At the r2SCAN level, an O atom (neighbours Ga at 1.81 Å (which has 4 O), Ga at 1.84 Å (4 O), In at 2.21 Å (6 O); H at 2.24 Å; 2.24 Å from the defect) at an O vacancy holding two H (charge 0; as two H on metals; the missing O was bonded to 2 In and 1 Zn; nearest metals In at 2.0 Å, In at 2.1 Å, Zn at 2.2 Å, Ga at 2.9 Å and Zn at 3.3 Å) in a-InGaZnO4 (cooling rate 3 K/ps) (remark: such values missed their lab check; a learned potential made the glass) shows a C_Q(¹⁷O) of 5.23 MHz and a η (EFG) of 0.49. According to LAK on r2SCAN geometries, an O atom (neighbours Ga at 1.89 Å (which has 5 O), Ga at 1.90 Å (4 O), Ga at 1.93 Å (4 O); 3.84 Å from the defect) at an O vacancy (charge +2; the missing O was bonded to 3 Ga; nearest metals Ga at 1.7 Å, Ga at 2.0 Å, Ga at 2.0 Å, Ga at 3.0 Å and Ga at 3.5 Å) in amorphous Ga2O3 (remark: such values missed their lab check; a learned potential made the glass; includes a lasting rearrangement of the glass) has a C_Q(¹⁷O) of 6.54 MHz and a η (EFG) of 0.24.